Calculated properties

r2SCAN0 gives F3 Mg1 Na1 (R-3c, rhombohedral) a calculated least direct gap of 10.57 eV, a density of 3.12 g/cm³ and an energy above competing phases of 12 meV/atom. When F3 Mg1 Na1 (neighborite, Pnma) is measured, the density is 3.03 g/cm³.
r2SCAN+U predicts that ZnNi6O8 (Cmmm) has a calculated least direct gap of 0.54 eV.
r2SCAN+U predicts that Co1 O3 V1 (C2/m, monoclinic) has a calculated least direct gap of 2.00 eV.
HSE06 gives Co1 O4 Sb1 (I41md, tetragonal) a calculated least direct gap of 3.49 eV and a density of 6.71 g/cm³.
HSE06 gives B4 C1 O4 (Cc, monoclinic) a calculated least direct gap of 8.56 eV.
HSE06 predicts that Be1 O3 Si1 (Ibam, orthorhombic) has a calculated least direct gap of 7.73 eV.
r2SCAN+rVV10 gives Ag1 Au1 I2 (C2/m, monoclinic) a calculated least direct gap of 1.87 eV.
r2SCAN gives thortveitite (Sc2Si2O7) a calculated least direct gap of 5.13 eV.
HSE06 predicts that Al1 K1 O4 Ti1 (P-3, trigonal) has a calculated least direct gap of 6.65 eV.
HSE06 predicts that F1 K1 (Fm-3m, cubic) has a calculated least direct gap of 8.39 eV. Experimentally, F1 K1 (Fm-3m) has a band gap of 10.7 eV (rocksalt).
r2SCAN predicts that Cu1 Ga1 La1 O5 Sr1 (Cm, monoclinic) has a calculated least direct gap of 1.17 eV.
HSE06 gives half-Heusler HfPtGe (F-43m, cubic) a calculated least direct gap of 1.98 eV.
HSE06 predicts that Lu2 Mg1 O6 Ti1 (C2/m, monoclinic) has a calculated least direct gap of 3.30 eV.
HSE06 predicts that Ge1 O6 Te2 (P21/c, monoclinic) has a calculated least direct gap of 5.55 eV, a density of 5.05 g/cm³ and an energy above competing phases of -17 meV/atom.
PBE gives Cl1 Re3 S4 (P-1, triclinic) a calculated least direct gap of 1.56 eV.
HSE06 predicts that Sb2 Si1 Zn1 (I-42d, tetragonal) has a calculated least direct gap of 1.39 eV.
HSE06 predicts that Sc2SnF8 (Immm) has a calculated least direct gap of 5.50 eV.
HSE06 predicts that Ba4 Na1 O12 Sb3 (Im-3m, cubic) has a calculated least direct gap of 3.75 eV, a density of 6.59 g/cm³ and an energy above competing phases of -23 meV/atom. Experimentally, Ba4 Na1 O12 Sb3 (Im-3m) has a density of 6.65 g/cm³ (cubic).
HSE06 predicts that Ag1 Br6 In1 Rb2 (R-3, rhombohedral) has a calculated least direct gap of 2.32 eV.
HSEsol predicts that Cs2SbICl5 (P4/mmm) has a calculated least direct gap of 1.04 eV, a calculated band gap with spin-orbit coupling of 0.83 eV, a density of 3.72 g/cm³ and an energy above competing phases of 19 meV/atom.
HSE06 predicts that KCo2F6 (F-43m) has a calculated least direct gap of 2.29 eV and a density of 3.61 g/cm³.
r2SCAN gives beta-MnS (F-43m) a calculated least direct gap of 2.17 eV.
r2SCAN+U predicts that Co(HF2)3 (C2/m) has a calculated least direct gap of 2.39 eV.
HSE06 predicts that Au4SeS (P-43m) has a calculated least direct gap of 3.07 eV.
HSE06 gives W2Te3S (R3m) a calculated least direct gap of 1.25 eV.
r2SCAN gives Cu1 Li3 O8 Rh4 (R-3m, rhombohedral) a calculated least direct gap of 1.04 eV.
HSE06 predicts that Rb2SF6 (Pc) has a calculated least direct gap of 6.73 eV.
HSE06 gives Ga1 Mg1 O5 P1 (C2/m, monoclinic) a calculated least direct gap of 6.32 eV.
r2SCAN predicts that Co1 Li2 Se2 (Ibam, orthorhombic) has a calculated least direct gap of 1.56 eV.
HSEsol gives RbCuZnS2 (I-4m2) a calculated least direct gap of 2.46 eV, a density of 4.51 g/cm³ and an energy above competing phases of -3 meV/atom. In the lab, RbCuZnS2 (tetragonal, I4/mmm) shows a density of 4.34 g/cm³ (X-ray density).
r2SCAN predicts that chalcopyrite BeSiN2 (I-42d, tetragonal) has a calculated least direct gap of 4.20 eV.
r2SCAN gives F24 Mg1 Na8 Ni4 Sr3 (P1, triclinic) a calculated least direct gap of 3.04 eV.